PBEsol run on AlGa3As4 in P-4m2, ε_biax = +2% in the (001) plane finished: average volume per atom = 23.5 A^3/atom
PET-OMat-S (machine-learned potential) run on ZnMg3O4 in Pm-3m, -1.5% [111] uniaxial strain finished: average volume per atom = 9.7 A^3/atom